First-principles data

At the PBEsol ΔSCF on r2SCAN+rVV10 geometries level, a surface In atom (bonded to 5 O, and to Cl of the adsorbate; 0.8 Å below the adsorbate-free surface's top heavy atom; one of 2 alike) beside reacted SiCl4 (split into Cl3Si (on O) and Cl (on In)) on bare (111) surface of cubic bixbyite In2O3 (θ = 0.56 nm⁻²) (remark: its lab check passed, but had no case like this; other products may be lower) shows a ΔEB(In 3d5/2) relative to the substrate line of -0.02 eV.